Calculated properties

Rh3Mg2Ge2(10-11) (space group R-3m), 10.9 Å thick layer; OFR2 (remark: doubtful: it includes the strain energy of another functional's geometry); E_surf: 1.66 J m-2
Ir2FeW(100) (space group I4/mmm), 7.7 Å thick layer; GGA-PBEsol; E_surf: 3.49 J m-2